Computed values

DFT-HSE06 run on Al10Ge2O19(110) (Cmc21, orthorhombic), terminated by AlO2 over AlO, AlO2 and AlO2, from the bulk band edges finished: CBM depth below vacuum = 3.62 eV
DFT-r2SCAN run on Mo6TmSe8 Chevrel phase(01-12), terminated by Se over Se and Mo finished: surface energy γ = 0.58 J m-2
DFT-r2SCAN run on A-site-ordered perovskite Ti4Cu3CaO12 finished: energy above the ground-state hull = 11 meV per atom, crystal binding energy relative to isolated atoms = 5.91 eV per atom, D_calc = 5.06 g cm⁻³
DFT-HSE06 run on ZrO2, Co migration by the interstitial mechanism, monoclinic, charge +2, unpaired electrons: 1 (remark: If the spin changes on the way, to 3 unpaired electrons, the barrier in r2SCAN could be as low as 2.90 eV; If the spin changes on the way, to 3 unpaired electrons, the barrier in HSE06 could be as low as 2.59 eV; this method missed its lab check) finished: activation energy for migration along [1 0 1] = 3.16 eV
DFT-r2SCAN run on N-wollastonite (YSiO2N) (C2/c, monoclinic), (010)-oriented surface, terminated by 4 O over Y, a half layer of Y and 2 Si finished: occupied surface-state energy relative to the VBM = 0.70 eV, unoccupied surface-state depth (E_c − E_ss) = 2.13 eV, scalar surface stress ½ Tr f (positive if tensile) = 0.4 N/m
r2SCAN+rVV10 run on ordered BiOI0.75Cl0.25 (Amm2, orthorhombic) finished: ΔH_f = -1.19 eV per atom
DFT-r2SCAN run on Sc5BSe4 (I4/m), (101) surface, ending in Se over Sc finished: work function φ = 3.95 eV
r2SCAN+rVV10 run on CrAsS4(100) (C2/m, monoclinic), terminated by 2 S over CrAs, from the bulk band edges finished: CBM depth below vacuum = 6.00 eV
r2SCAN+rVV10 with HSE06 band edges run on AgYTe2 (P-421m, tetragonal), point defect Mg_Y, in the growth that favours it most finished: ΔE_f(q = 0) with the Fermi energy at the VBM = 0.69 eV, ΔE_f(q = -1) with the Fermi energy at the VBM = 0.71 eV
r2SCAN+rVV10 run on PtPd3Se8 (R-3m, rhombohedral) finished: calculated band gap = 0.00 eV
r2SCAN with HSE06 band edges run on Y2Si2O7 (P21/m, monoclinic), point defect As_Si, site 2e at 0.71 0.25 0.13 finished: charge-state transition level (+1/-1) referenced to the VBM = 3.45 eV, charge-state transition level (+1/-1) under the CBM = 3.62 eV
r2SCAN with HSE06 band edges run on columbite-type V2MgO6, native vanadium interstitial, in the growth that favours it most (remark: further charges may be stable) finished: ΔH_f (E_F = E_VBM + E_g/2) = -0.21 eV
DFT-HSE06 run on GdAl0.5Sc0.5O3 (Pnma, orthorhombic), random solid solution finished: calculated band gap = 6.34 eV
DFT-r2SCAN run on α′-CoFe, dilute limit of Ti doping (remark: it replaces Fe; with a chemical potential of -0.43 eV for the replaced atom) finished: solution energy relative to the elemental solute = -0.63 eV
r2SCAN+rVV10 with HSE06 band edges run on PdSe2 (P21/c, monoclinic), point defect As_Se (remark: further charges may be stable) finished: number of unpaired spins in charge state 0 = 1, number of unpaired spins in charge state -1 = 0.00
DFT-HSE06 run on alpha-quartz GeO2 (P3121), Mg on Ge's site (remark: the host may rearrange around Mg_Ge(0); the host may rearrange around Mg_Ge(+1)) finished: charge-state transition level (+1/0) referenced to the VBM = 0.72 eV, charge-state transition level (+1/0) under the CBM = 4.74 eV
DFT-r2SCAN run on Dy3CoAlS7 (P63), (10-10) surface, ending in S over S and Dy, from the bulk band edges (remark: 4f levels left out) finished: CBM depth below vacuum = 5.10 eV
r2SCAN+rVV10 with HSE06 band edges run on BaB2Se4 (Cccm, orthorhombic), point defect Va_B, in the growth that favours it most finished: ΔE_f(q = +2) with the Fermi energy at the VBM = 0.80 eV, ΔE_f(q = +1) with the Fermi energy at the VBM = 0.97 eV, ΔE_f(q = 0) with the Fermi energy at the VBM = 1.76 eV, ΔE_f(q = -1) with the Fermi energy at the VBM = 2.83 eV, ΔE_f(q = -2) with the Fermi energy at the VBM = 4.50 eV, ΔE_f(q = -3) with the Fermi energy at the VBM = 6.57 eV
r2SCAN with HSE06 band edges run on beta-Si3N4, point defect Si_i (remark: further charges may be stable) finished: charge-state transition level (+3/+2) referenced to the VBM = 0.30 eV, charge-state transition level (+3/+2) under the CBM = 5.47 eV, charge-state transition level (+2/+1) referenced to the VBM = 2.13 eV, charge-state transition level (+2/+1) under the CBM = 3.64 eV, charge-state transition level (+1/-1) referenced to the VBM = 3.85 eV, charge-state transition level (+1/-1) under the CBM = 1.92 eV
r2SCAN+rVV10 run on GaBa2LiS4(10-1) (P21/m, monoclinic), terminated by Li over Ba, from the bulk band edges finished: CBM depth below vacuum = 1.81 eV
DFT-r2SCAN run on ordered ZnGe0.5Si0.5P2(101) (I-4, tetragonal), terminated by P over Zn finished: work function φ = 5.54 eV
DFT-r2SCAN run on dolomite-type MgSnB2O6(10-14), terminated by 2 O over MgSnB2O2, from the bulk band edges finished: IP = 8.19 eV
DFT-r2SCAN run on Ge, Pt_i migration, diamond-cubic, q=0 finished: activation energy for 3D migration = 0.48 eV
DFT-r2SCAN run on Mg4Nb2O9 (P-3c1), (10-10) surface, ending in Mg2O2 over O finished: occupied surface-state energy relative to the VBM = 0.17 eV, scalar surface stress ½ Tr f (positive if tensile) = -0.7 N/m